First-principles data

| crystal | case | method | remark | ionization potential [eV] |
|---|---|---|---|---|
| Bi2Te2Se | sheet | r2SCAN+D3(BJ) | - | 5.63 |
| CrGeTe₃ | 2D sheet, +1.2% biaxial strain in its plane | HSE | - | 5.49 |
| SSe₅W₃ | 2D sheet | r²SCAN | doubtful | 5.30 |
| Br₂Zr | 2D sheet | GGA-PBEsol | - | 4.30 |
| BrCrO | 2D sheet, +3% biaxial strain in its plane | optB86b-vdW | - | 5.57 |
| BiInSe₂Te | 2D sheet | revPBE+D3 | doubtful | 5.67 |
| InS | sheet | r²SCAN | - | 5.99 |
| AlI₃ | 2D sheet | GGA-PBE | - | 6.22 |
| GeSe | 2D sheet, +3% biaxial strain in its plane | GGA-PBEsol | - | 4.75 |
| S₄SnZr | 2D sheet | RPBE | - | 6.52 |
| Sn2SiGeSe8 | sheet, +1.2% biaxial strain in its plane | r2SCAN+rVV10 | - | 6.19 |
| MoS2 | sheet, +0.8% biaxial strain in its plane | GGA-PBEsol | - | 5.95 |